First-principles data

With DFT-LDA, we obtain for In₂GaB₂AlAs₆ (space group Cm, monoclinic) a formation energy referenced to the Cm phases of In₂Ga₃AlAs₆ and In₂B₃AlAs₆ of -9.464 meV/atom.